- CsRbSnBr6 in F-43m, (110) surface, 11.8 Å film: DFT (PBE) nearest-neighbor distance averaged over all atoms 2.894 Å, separation of the film's two opposite outermost atomic planes 11.48 Å, smallest interatomic separation 2.625 Å
- Cd₃SSe₂ in Cm, No. 8, neutral vacancy on the cadmium sublattice (site 4 of 6), 36 atoms/cell: r2SCAN meta-GGA average outward breathing displacement of the defect's nearest neighbours -0.142 Å, largest host-atom relaxation distance 0.228 Å